- YSeH [P$\bar{6}$m2], -1.2% axial strain in the [11$\bar{2}$0] direction: PET-OMAD-S+D3(BJ) (machine-learned potential) frequency of the lowest Γ-point optical mode (negative values denote imaginary frequencies) 207.8 cm-1
- Y$_6$SiC$_2$Pb [P4/mmm]: PET-OMAD-S (machine-learned potential) E$_{form}$ -0.60 eV/atom
- CsCNS [Pnma]: r2SCAN+rVV10 m$_h$* (harmonic average over directions) 4.055 m0
- Nb$_2$CN [Imm2], +1.5% biaxial strain parallel to (001): r2SCAN+rVV10 DOS near E$_F$ (about ±0.2 eV) 0.529 states/eV per atom, average Fermi velocity 3.394 10⁵ m/s
- GaAlN$_2$ [P3m1], -2.25% axial strain in the [11$\bar{2}$0] direction: DFT-LDA static relative permittivity 9.0
- WTeO$_6$ [Pmma]: GGA-PBEsol E$_{form}$ -1.46 eV/atom
- Ca$_2$CdSnCl$_8$ [P4mm]: optB88-vdW volume 28.0 Å^3/atom
- W$_4$AlC$_3$ [P6$_3$/mmc]: PET-OMAD-S (machine-learned potential) volume 11.9 Å^3/atom
- RbMgVF$_6$ [Imma]: r²SCAN largest atomic spin magnetic moment 1.860 μ_B
- La$_2$TiBiO$_6$ [R3]: HSE calculated energy band gap 1.54 eV
- Na2YS2F [Cmmm]: GGA-PBEsol frequency of the lowest Γ-point optical mode (negative values denote imaginary frequencies) 74.25 cm-1
- MgSiO$_3$ (magnesium metasilicate) [C2/m]: GGA-PBEsol electron effective mass 0.39 m0